According to DFT (r2SCAN), the recoil ejection of Hf from the surface of bare monoclinic HfO2(-111) (kick 50° from the outward normal at a random open azimuth to the Hf atom, which has 6 Hf-O bonds to the surface and lies 0.91 Å below the highest atom, 1.31 nm² cell at 0 K) (remark: on a coarse k-mesh that may miss the band edges) has a calculated initial band gap of the slab (before the kick) of 4.60 eV. At the DFT (r2SCAN) level, the (101) surface of TiO2 (titanium oxide) (#141) (anatase structure, 17.6 Å slab, relaxed in the 1×1 cell, cut between atomic planes 1.18 Å apart, with O outermost on both sides) (remark: may depend on the slab's thickness; on a k-mesh that may miss the band edges) shows a calculated slab band gap including surface states of 2.66 eV. At the DFT (r2SCAN) level, the recoil ejection of SiCl from the surface of Si0.5Ge0.5(100)-(2×1):H, one H per dimer atom, with an Cl areal density of 6.5 nm⁻² replacing H (1.22 nm² cell, 0 K, initial velocity along the outward normal given to the whole SiCl unit, which is anchored by 3 Si-Ge bonds and whose Si sits 2.03 Å below the top atom) (remark: on a coarse k-mesh that may miss the band edges) shows a calculated initial band gap of the slab (before the kick) of 1.50 eV. According to DFT (r2SCAN), the recoil ejection of Al(OH2) from the surface of AlN(0001) with 0.75 ML OH and 0.25 ML H2O on top Al sites (1.00 nm² cell, 0 K, initial velocity along the outward normal given to the whole Al(OH2) unit, which is anchored by 3 Al-N bonds and whose Al sits 2.36 Å below the top atom) (remark: on a coarse k-mesh that may miss the band edges) has a calculated initial band gap of the slab (before the kick) of 3.88 eV. At the DFT (r2SCAN) level, the recoil ejection of Cl from the surface of clean Ge(100)-p(2×2) buckled-dimer surface after addition of 0.8 HCl per nm² (topmost Cl, bonded to 1 surface Ge atom, initial velocity along the outward normal, 1.28 nm² supercell, T = 0 K) (remark: on a coarse k-mesh that may miss the band edges) shows a calculated initial band gap of the slab (before the kick) of 0.60 eV.